DFT results

1. gas-phase reaction Ni(C2H4)(CO)3 → Ni(C2H4)(CO)2 + CO: a collision-limit estimate on ωB97M-V//PBE0-D3(BJ) (remark: not checked against measurements; unsure, as CCSD(T) disagrees) log10 of an upper bound on the high-pressure rate constant in s⁻¹ (200 °C) 11.3, log10 of an upper bound on the high-pressure rate constant in s⁻¹ (300 °C) 12.3, log10 of an upper bound on the high-pressure rate constant in s⁻¹ (400 °C) 13.1
2. gas-phase reaction Sr(MeCp)2 → Sr(MeCp) + MeCp: a collision-limit estimate on ωB97M-V//PBE0-D3(BJ) (remark: not checked against measurements) log10 of an upper bound on the high-pressure rate constant in s⁻¹ (200 °C) -20.8, log10 of an upper bound on the high-pressure rate constant in s⁻¹ (300 °C) -13.7, log10 of an upper bound on the high-pressure rate constant in s⁻¹ (400 °C) -8.7
3. gas-phase reaction Ga(OAc) → Ga + OAc: a collision-limit estimate on r2SCAN-D4//PBE0-D3(BJ) (remark: not checked against measurements) log10 of an upper bound on the high-pressure rate constant in s⁻¹ (200 °C) -30.9, log10 of an upper bound on the high-pressure rate constant in s⁻¹ (300 °C) -22.6, log10 of an upper bound on the high-pressure rate constant in s⁻¹ (400 °C) -16.8
4. gas-phase reaction Si(CH2SiMe3)Cl3 → SiCl3 + CH2SiMe3: a collision-limit estimate on PBE0-D3(BJ) (remark: not checked against measurements) log10 of an upper bound on the high-pressure rate constant in s⁻¹ (200 °C) -21.8, log10 of an upper bound on the high-pressure rate constant in s⁻¹ (300 °C) -14.4, log10 of an upper bound on the high-pressure rate constant in s⁻¹ (400 °C) -9.2
5. gas-phase reaction AuCl(CNMe) → AuCl + CNMe, CNMe: methyl isocyanide: a collision-limit estimate on CCSD(T)//PBE0-D3(BJ) (remark: not checked against measurements) log10 of an upper bound on the high-pressure rate constant in s⁻¹ (200 °C) -10.9, log10 of an upper bound on the high-pressure rate constant in s⁻¹ (300 °C) -5.9, log10 of an upper bound on the high-pressure rate constant in s⁻¹ (400 °C) -2.3
6. the gas-phase reaction AlH3(py) → AlH3 + pyridine, py: pyridine: a collision-limit estimate on ωB97M-V//PBE0-D3(BJ) (remark: not checked against measurements) log10 of an upper bound on the high-pressure rate constant in s⁻¹ (200 °C) 2.8, log10 of an upper bound on the high-pressure rate constant in s⁻¹ (300 °C) 5.2, log10 of an upper bound on the high-pressure rate constant in s⁻¹ (400 °C) 6.8
7. gas-phase reaction TeH(OtBu) → TeH + OtBu: a collision-limit estimate on ωB97M(2)//PBE0-D3(BJ) (remark: not checked against measurements; spin-orbit coupling is treated only roughly) log10 of an upper bound on the high-pressure rate constant in s⁻¹ (200 °C) -5.9, log10 of an upper bound on the high-pressure rate constant in s⁻¹ (300 °C) -1.8, log10 of an upper bound on the high-pressure rate constant in s⁻¹ (400 °C) 1.0
8. gas-phase reaction Ti(SiH3)(OMe)3 → Ti(OMe)3 + SiH3: a collision-limit estimate on ωB97M-V//PBE0-D3(BJ) (remark: not checked against measurements) log10 of an upper bound on the high-pressure rate constant in s⁻¹ (200 °C) -1.3, log10 of an upper bound on the high-pressure rate constant in s⁻¹ (300 °C) 2.4, log10 of an upper bound on the high-pressure rate constant in s⁻¹ (400 °C) 5.0
9. gas-phase reaction AlMe2(iPr-amd) → AlMe2 + iPr-amd, iPr-amd: N,N'-diisopropylacetamidinato: a collision-limit estimate on r2SCAN-D4//PBE0-D3(BJ) (remark: not checked against measurements) log10 of an upper bound on the high-pressure rate constant in s⁻¹ (200 °C) -33.1, log10 of an upper bound on the high-pressure rate constant in s⁻¹ (300 °C) -23.7, log10 of an upper bound on the high-pressure rate constant in s⁻¹ (400 °C) -17.2
10. gas-phase reaction Co(mmp)2 → Co(mmp) + mmp, mmp: 1-methoxy-2-methyl-2-propoxo: a collision-limit estimate on ωB97M-V//PBE0-D3(BJ) (remark: not checked against measurements; a ground state's spin is unsure; spin-contaminated) log10 of an upper bound on the high-pressure rate constant in s⁻¹ (200 °C) -28.6, log10 of an upper bound on the high-pressure rate constant in s⁻¹ (300 °C) -20.0, log10 of an upper bound on the high-pressure rate constant in s⁻¹ (400 °C) -13.8
11. gas-phase reaction Ge(Me-amd)2 → Ge(Me-amd) + Me-amd, Me-amd: N,N'-dimethylacetamidinato: a collision-limit estimate on PBE0-D3(BJ) (remark: not checked against measurements) log10 of an upper bound on the high-pressure rate constant in s⁻¹ (200 °C) -10.8, log10 of an upper bound on the high-pressure rate constant in s⁻¹ (300 °C) -5.2, log10 of an upper bound on the high-pressure rate constant in s⁻¹ (400 °C) -1.3
12. gas-phase reaction ScCl2(NCO) → ScCl2 + NCO: a collision-limit estimate on ωB97M-V//PBE0-D3(BJ) (remark: not checked against measurements) log10 of an upper bound on the high-pressure rate constant in s⁻¹ (200 °C) -36.0, log10 of an upper bound on the high-pressure rate constant in s⁻¹ (300 °C) -26.6, log10 of an upper bound on the high-pressure rate constant in s⁻¹ (400 °C) -19.9
13. gas-phase reaction In(NMe2)(OiPr)2 → In(NMe2)(OiPr) + OiPr: a collision-limit estimate on r2SCAN-D4//PBE0-D3(BJ) (remark: not checked against measurements) log10 of an upper bound on the high-pressure rate constant in s⁻¹ (200 °C) -9.0, log10 of an upper bound on the high-pressure rate constant in s⁻¹ (300 °C) -3.8, log10 of an upper bound on the high-pressure rate constant in s⁻¹ (400 °C) -0.2
14. gas-phase reaction [Mg(nPr)2]2 → 2 Mg(nPr)2: a collision-limit estimate on CCSD(T)//PBE0-D3(BJ) (remark: not checked against measurements) log10 of an upper bound on the high-pressure rate constant in s⁻¹ (200 °C) 6.7, log10 of an upper bound on the high-pressure rate constant in s⁻¹ (300 °C) 9.0, log10 of an upper bound on the high-pressure rate constant in s⁻¹ (400 °C) 10.7
15. gas-phase reaction SnCl2(OH)2 → SnCl2(OH) + OH: a collision-limit estimate on CCSD(T)//PBE0-D3(BJ) (remark: not checked against measurements) log10 of an upper bound on the high-pressure rate constant in s⁻¹ (200 °C) -22.1, log10 of an upper bound on the high-pressure rate constant in s⁻¹ (300 °C) -15.1, log10 of an upper bound on the high-pressure rate constant in s⁻¹ (400 °C) -10.2
16. gas-phase reaction Sn(SMe)4 → Sn(SMe)3 + SMe: a collision-limit estimate on ωB97M-V//PBE0-D3(BJ) (remark: not checked against measurements) log10 of an upper bound on the high-pressure rate constant in s⁻¹ (200 °C) -10.6, log10 of an upper bound on the high-pressure rate constant in s⁻¹ (300 °C) -5.3, log10 of an upper bound on the high-pressure rate constant in s⁻¹ (400 °C) -1.5